First-principles data

We ran SevenNet-0 (machine-learned potential) on Ni₉ZnBi₂ (space group #123) (keeping the Ni₉ZnSb₂ lattice) and found that its C44 is 73.62 GPa, its VRH Poisson's ratio is 0.348, its polycrystalline longitudinal sound velocity is 4.966 km s⁻¹, its transverse elastic wave velocity in the polycrystal is 2.400 km s⁻¹ and its θ_D from elastic constants is 347.1 K.
When La₂MnCuSi₄ (space group #38) is calculated with MS-B86bl, the net spin moment is 0.4 Bohr magnetons per atom.